First-principles data

With LAK, we obtain for Sc4BCl6 (space group Pbam) (r2SCAN structure, axes c < a < b) a G/A (ballistic) across (111) of 0.228 ×10¹⁵ S/m².
Calculations on Lu7Te (space group Cmcm) (r²SCAN geometry, a < b < c setting) with DFT (r2SCAN) (remark: a lower, magnetic state may exist) yield a G/A (ballistic) across (111) of 0.415 ×10¹⁵ S/m².
Calculations on Rh3Sn5Y2 (space group Cmc21) (after r2SCAN structural relaxation, unit cell with a < c < b) with LAK yield a G/A (ballistic) across (001) of 0.219 ×10¹⁵ S/m², a G/A (ballistic) across (100) of 0.524 ×10¹⁵ S/m², a G/A (ballistic) across (010) of 0.126 ×10¹⁵ S/m², a G/A (ballistic) across (110) of 0.517 ×10¹⁵ S/m², a G/A (ballistic) across (101) of 0.473 ×10¹⁵ S/m² and a G/A (ballistic) across (011) of 0.216 ×10¹⁵ S/m².
Calculations on C14 HfAl2 (space group P63/mmc) (r2SCAN structure) with DFT (r2SCAN) yield a G/A (ballistic) across (0001) of 0.183 ×10¹⁵ S/m², a G/A (ballistic) across (10-10) of 0.185 ×10¹⁵ S/m², a G/A (ballistic) across (11-20) of 0.189 ×10¹⁵ S/m² and a G/A (ballistic) across (10-11) of 0.191 ×10¹⁵ S/m².
With LAK, we obtain for Sn5Sr3 (space group Cmcm) (r2SCAN-optimized geometry with lattice parameters b < a < c) a G/A (ballistic) across (111) of 0.236 ×10¹⁵ S/m².
With DFT (r2SCAN), we obtain for BRe3 (space group Cmcm) (remark: not checked against measurements; the lattice has imaginary phonons at 295 K in one or more functionals) a G/A (ballistic) across (001) of 0.831 ×10¹⁵ S/m², a G/A (ballistic) across (100) of 0.920 ×10¹⁵ S/m², a G/A (ballistic) across (010) of 0.537 ×10¹⁵ S/m², a G/A (ballistic) across (110) of 0.898 ×10¹⁵ S/m², a G/A (ballistic) across (101) of 0.934 ×10¹⁵ S/m² and a G/A (ballistic) across (011) of 0.771 ×10¹⁵ S/m².
Calculations on CaMgPb (space group Pnma) (r2SCAN structure, axes b < a < c) with DFT (r2SCAN) (remark: its Fermi surface is small, so slight doping could change this greatly) yield a G/A (ballistic) across (001) of 0.0111 ×10¹⁵ S/m², a G/A (ballistic) across (100) of 0.0106 ×10¹⁵ S/m², a G/A (ballistic) across (010) of 0.00899 ×10¹⁵ S/m², a G/A (ballistic) across (110) of 0.0102 ×10¹⁵ S/m², a G/A (ballistic) across (101) of 0.0120 ×10¹⁵ S/m² and a G/A (ballistic) across (011) of 0.00930 ×10¹⁵ S/m².
With DFT-PBEsol, we obtain for Heusler AlPd2Sc (space group Fm-3m) (remark: not checked against measurements; the lattice has imaginary phonons at 295 K in one or more functionals) a G/A (ballistic) across (001) of 0.673 ×10¹⁵ S/m², a G/A (ballistic) across (110) of 0.785 ×10¹⁵ S/m², a G/A (ballistic) across (111) of 0.857 ×10¹⁵ S/m² and an orientation-averaged ballistic conductance per unit area of 0.780 ×10¹⁵ S/m².
With r2SCAN with spin–orbit coupling, we obtain for AgTi2 (space group I4/mmm) (r2SCAN-relaxed structure) a G/A (ballistic) across (001) of 0.593 ×10¹⁵ S/m², a G/A (ballistic) across (100) of 0.431 ×10¹⁵ S/m², a G/A (ballistic) across (110) of 0.451 ×10¹⁵ S/m², a G/A (ballistic) across (101) of 0.444 ×10¹⁵ S/m² and a G/A (ballistic) across (111) of 0.465 ×10¹⁵ S/m².
With DFT (r2SCAN), we obtain for C11b CuHf2 (r2SCAN-relaxed structure) a G/A (ballistic) across (001) of 0.331 ×10¹⁵ S/m², a G/A (ballistic) across (100) of 0.453 ×10¹⁵ S/m², a G/A (ballistic) across (110) of 0.439 ×10¹⁵ S/m², a G/A (ballistic) across (101) of 0.443 ×10¹⁵ S/m² and a G/A (ballistic) across (111) of 0.439 ×10¹⁵ S/m².
With DFT (r2SCAN), we obtain for TaReSi (space group P-62m) (r2SCAN structure) a G/A (ballistic) across (0001) of 0.519 ×10¹⁵ S/m², a G/A (ballistic) across (10-10) of 0.365 ×10¹⁵ S/m², a G/A (ballistic) across (11-20) of 0.369 ×10¹⁵ S/m² and a G/A (ballistic) across (10-11) of 0.513 ×10¹⁵ S/m².
With RPBE, we obtain for B2 MgAu (space group Pm-3m) (remark: not checked against measurements) a G/A (ballistic) across (001) of 0.797 ×10¹⁵ S/m², a G/A (ballistic) across (110) of 0.821 ×10¹⁵ S/m², a G/A (ballistic) across (111) of 0.864 ×10¹⁵ S/m² and an orientation-averaged ballistic conductance per unit area of 0.824 ×10¹⁵ S/m².
Calculations on AsNiSe (space group P213) (r2SCAN-relaxed structure) with DFT (r2SCAN) yield a G/A (ballistic) across (001) of 0.489 ×10¹⁵ S/m², a G/A (ballistic) across (110) of 0.443 ×10¹⁵ S/m² and a G/A (ballistic) across (111) of 0.452 ×10¹⁵ S/m².
With LAK, we obtain for SrCu2Ge2 (space group I4/mmm) (r2SCAN structure) a G/A (ballistic) across (001) of 0.649 ×10¹⁵ S/m², a G/A (ballistic) across (100) of 0.538 ×10¹⁵ S/m², a G/A (ballistic) across (110) of 0.529 ×10¹⁵ S/m², a G/A (ballistic) across (101) of 0.559 ×10¹⁵ S/m² and a G/A (ballistic) across (111) of 0.540 ×10¹⁵ S/m².
With TASK, we obtain for β-molybdenum monoboride (space group Cmcm) (remark: not checked against measurements) a G/A (ballistic) across (111) of 1.04 ×10¹⁵ S/m² and an orientation-averaged ballistic conductance per unit area of 1.03 ×10¹⁵ S/m².
Calculations on Li5N3Ni3 (space group P-62m) with hybrid DFT (HSE06) (remark: not checked against measurements; this method has a lower state, which isn't used) yield a G/A (ballistic) across (0001) of 1.28 ×10¹⁵ S/m², a G/A (ballistic) across (10-10) of 0.120 ×10¹⁵ S/m², a G/A (ballistic) across (11-20) of 0.125 ×10¹⁵ S/m², a G/A (ballistic) across (10-11) of 1.09 ×10¹⁵ S/m² and an orientation-averaged ballistic conductance per unit area of 0.652 ×10¹⁵ S/m².
With DFT-PBEsol, we obtain for Heusler InNi2Sc (remark: not checked against measurements) a G/A (ballistic) across (001) of 0.745 ×10¹⁵ S/m², a G/A (ballistic) across (110) of 0.830 ×10¹⁵ S/m², a G/A (ballistic) across (111) of 0.890 ×10¹⁵ S/m² and an orientation-averaged ballistic conductance per unit area of 0.827 ×10¹⁵ S/m².
With RPBE, we obtain for Cu3Sn (space group P63/mmc) (remark: not checked against measurements) a G/A (ballistic) across (0001) of 0.689 ×10¹⁵ S/m², a G/A (ballistic) across (10-10) of 0.692 ×10¹⁵ S/m², a G/A (ballistic) across (11-20) of 0.710 ×10¹⁵ S/m², a G/A (ballistic) across (10-11) of 0.723 ×10¹⁵ S/m² and an orientation-averaged ballistic conductance per unit area of 0.712 ×10¹⁵ S/m².
With r2SCAN with spin–orbit coupling, we obtain for B31 rhodium monosilicide (remark: not checked against measurements) a G/A (ballistic) across (001) of 0.236 ×10¹⁵ S/m², a G/A (ballistic) across (100) of 0.115 ×10¹⁵ S/m², a G/A (ballistic) across (010) of 0.368 ×10¹⁵ S/m², a G/A (ballistic) across (110) of 0.325 ×10¹⁵ S/m², a G/A (ballistic) across (101) of 0.175 ×10¹⁵ S/m² and a G/A (ballistic) across (011) of 0.350 ×10¹⁵ S/m².
Calculations on RuTaTe4 (space group Pmn21) (r²SCAN geometry, a < b < c setting) with LAK (remark: without dispersion, so weakly bound layers or chains may lie too far apart) yield a G/A (ballistic) across (001) of 0.0591 ×10¹⁵ S/m², a G/A (ballistic) across (100) of 0.261 ×10¹⁵ S/m², a G/A (ballistic) across (010) of 0.0842 ×10¹⁵ S/m², a G/A (ballistic) across (110) of 0.251 ×10¹⁵ S/m², a G/A (ballistic) across (101) of 0.252 ×10¹⁵ S/m² and a G/A (ballistic) across (011) of 0.0788 ×10¹⁵ S/m².
With hybrid DFT (HSE06), we obtain for SnP3 (space group R-3m) (r2SCAN structure) a G/A (ballistic) across (0001) of 0.337 ×10¹⁵ S/m², a G/A (ballistic) across (10-10) of 0.239 ×10¹⁵ S/m², a G/A (ballistic) across (11-20) of 0.245 ×10¹⁵ S/m² and a G/A (ballistic) across (10-11) of 0.263 ×10¹⁵ S/m².
Calculations on As2Hf3 (space group Pnma) (r²SCAN geometry, b < c < a setting) with DFT-PBEsol yield a G/A (ballistic) across (001) of 0.265 ×10¹⁵ S/m², a G/A (ballistic) across (100) of 0.224 ×10¹⁵ S/m², a G/A (ballistic) across (010) of 0.229 ×10¹⁵ S/m², a G/A (ballistic) across (110) of 0.228 ×10¹⁵ S/m², a G/A (ballistic) across (101) of 0.248 ×10¹⁵ S/m² and a G/A (ballistic) across (011) of 0.236 ×10¹⁵ S/m².
With DFT (r2SCAN), we obtain for hafnium(III) iodide (HfI3) (space group P63/mcm) (r2SCAN-relaxed structure) (remark: without dispersion, so weakly bound layers or chains may lie too far apart) a G/A (ballistic) across (0001) of 0.177 ×10¹⁵ S/m², a G/A (ballistic) across (10-10) of 0.0400 ×10¹⁵ S/m², a G/A (ballistic) across (11-20) of 0.0397 ×10¹⁵ S/m² and a G/A (ballistic) across (10-11) of 0.138 ×10¹⁵ S/m².
Calculations on D022 Ga3Ta (r2SCAN-relaxed structure) with DFT-PBEsol yield a G/A (ballistic) across (001) of 0.224 ×10¹⁵ S/m², a G/A (ballistic) across (100) of 0.204 ×10¹⁵ S/m², a G/A (ballistic) across (110) of 0.198 ×10¹⁵ S/m², a G/A (ballistic) across (101) of 0.211 ×10¹⁵ S/m² and a G/A (ballistic) across (111) of 0.204 ×10¹⁵ S/m².
With LAK, we obtain for BRh2 (space group Pnma) (r2SCAN-optimized geometry with lattice parameters b < a < c) a G/A (ballistic) across (001) of 0.482 ×10¹⁵ S/m², a G/A (ballistic) across (100) of 0.624 ×10¹⁵ S/m², a G/A (ballistic) across (010) of 0.678 ×10¹⁵ S/m², a G/A (ballistic) across (110) of 0.665 ×10¹⁵ S/m², a G/A (ballistic) across (101) of 0.600 ×10¹⁵ S/m² and a G/A (ballistic) across (011) of 0.650 ×10¹⁵ S/m².
Calculations on Pb2Pt (space group I4/mcm) (r2SCAN-relaxed structure) with DFT (r2SCAN) yield a G/A (ballistic) across (001) of 0.441 ×10¹⁵ S/m², a G/A (ballistic) across (100) of 0.597 ×10¹⁵ S/m², a G/A (ballistic) across (110) of 0.598 ×10¹⁵ S/m², a G/A (ballistic) across (101) of 0.510 ×10¹⁵ S/m² and a G/A (ballistic) across (111) of 0.536 ×10¹⁵ S/m².
With LAK, we obtain for Bi2Pd2Sr (space group P4/nmm) (r2SCAN-relaxed structure) (remark: without dispersion, so weakly bound layers or chains may lie too far apart) a G/A (ballistic) across (001) of 0.186 ×10¹⁵ S/m², a G/A (ballistic) across (100) of 0.450 ×10¹⁵ S/m², a G/A (ballistic) across (110) of 0.442 ×10¹⁵ S/m², a G/A (ballistic) across (101) of 0.426 ×10¹⁵ S/m² and a G/A (ballistic) across (111) of 0.428 ×10¹⁵ S/m².
Calculations on La2PbZn5 (space group Cmcm) (after r2SCAN structural relaxation, unit cell with a < c < b) with DFT-PBEsol yield a G/A (ballistic) across (001) of 0.272 ×10¹⁵ S/m², a G/A (ballistic) across (100) of 0.348 ×10¹⁵ S/m², a G/A (ballistic) across (010) of 0.221 ×10¹⁵ S/m², a G/A (ballistic) across (110) of 0.343 ×10¹⁵ S/m², a G/A (ballistic) across (101) of 0.336 ×10¹⁵ S/m² and a G/A (ballistic) across (011) of 0.264 ×10¹⁵ S/m².
With r2SCAN with spin–orbit coupling, we obtain for Bi2Rb (space group Fd-3m) (r2SCAN-relaxed structure) (remark: without dispersion, so weakly bound layers or chains may lie too far apart) a G/A (ballistic) across (001) of 0.345 ×10¹⁵ S/m², a G/A (ballistic) across (110) of 0.350 ×10¹⁵ S/m² and a G/A (ballistic) across (111) of 0.328 ×10¹⁵ S/m².
With DFT-PBEsol, we obtain for Sn2Zr (space group Fddd) (r²SCAN geometry, a < b < c setting) a G/A (ballistic) across (111) of 0.435 ×10¹⁵ S/m².